Calculated properties

formula & space group & case & functional & remark & result \\
\hline
L12 Fe$_3$Ge(111) surface & - & slab thickness = 6.2 Å & revPBE & doubtful & DOS near E$_F$ (about ±0.2 eV) 0.605 states/eV per atom; electron spin polarization in an energy window around E$_F$ -38.21 % \\
TiWCN & P3m1 & - & PET-MAD-S 1.6 (machine-learned potential) & without LO-TO splitting & highest Γ-point phonon frequency 732 cm⁻¹ \\